{"compound": "Ta2CoAl3", "space_group": "R-3m", "method": "EAM (force field)", "remark": "doubtful: it relaxed to a cell whose proportions differ from the given one's by over 8%", "shear modulus (VRH average) [GPa]": 36.53, "polycrystalline Young's modulus (Hill) [GPa]": 99.96, "elastic tensor component C11 [GPa]": 169.3, "elastic tensor component C12 [GPa]": 99.47, "elastic tensor component C13 [GPa]": 100.8, "elastic tensor component C33 [GPa]": 201.1}
{"compound": "Zn2Mg2SeTe3", "space_group": "R3m", "system": "+2% uniaxial strain along [11-20]", "method": "r²SCAN", "cell volume per atom [Å³/atom]": 29.5}
{"compound": "Li3AsSe4", "space_group": "P-43m", "method": "SevenNet-0 (machine-learned potential)", "cell volume per atom [Å³/atom]": 24.6}
{"compound": "monoclinic Cu2SiS3", "space_group": "Cc", "system": "+1.8% shear strain between [010] and [100]", "method": "PBEsol", "strain energy [meV per atom]": 0.737, "shear stress τ [GPa]": 0.769}
{"compound": "Ta2MoSi", "space_group": "P42/mmc", "method": "HSE06", "remark": "doubtful: it includes the strain energy of another functional's geometry", "heat of formation [eV/atom]": -0.39}
{"compound": "N2SeS2O2", "space_group": "C2/c", "method": "r2SCAN+D3(BJ)", "cell volume per atom [Å³/atom]": 17.7}
{"compound": "Hf2Pt2GeSn", "space_group": "R3m", "method": "PET-MAD-S 1.6 (machine-learned potential)", "shear modulus (VRH average) [GPa]": 54.09, "polycrystalline Young's modulus (Hill) [GPa]": 143.9, "elastic tensor component C11 [GPa]": 219.9, "elastic tensor component C12 [GPa]": 104.7, "elastic tensor component C13 [GPa]": 97.84, "elastic tensor component C33 [GPa]": 231.4}
{"compound": "AuIn2", "space_group": "P4/mmm", "method": "r²SCAN", "remark": "doubtful", "average vF [10⁵ m/s]": 10.39}